PbK₂GeBr₆ in R3, rhombohedral
functional: HSE06
lowest optical phonon at the zone centre (negative if imaginary): 34.26 cm⁻¹

Zr₄CN in Cmmm, orthorhombic, +2% biaxial strain in the (010) plane, other dimensions held
functional: PBEsol
lowest optical phonon at the zone centre (negative if imaginary): 66.96 cm⁻¹